Calculated properties

When silicon oxynitride glass (N/(N+O) = 0.85) is calculated with r2SCAN with HSE06's shift (remark: a learned potential made the glass), the calculated Tauc gap energy ET is 4.66 eV and the n (λ = 633 nm) is 1.979.

When glassy Ca0.45Mg0.23Zr0.2Zn0.12 is calculated with DFT (r2SCAN) (remark: a learned potential made the glass), the volumetric mass density is 2.712 g/cm³, the mean coordination number is 12.0, the mean bond length is 3.468 Å and the formation energy is 0.0518 eV/atom.